{"formula": "trigonal CsVMo2O8", "sg": "P-3m1", "case": "(10-10) facet, 9.8-Å-thick slab", "xc": "v2-sregTM", "net magnetization [μ_B/atom]": 0.17}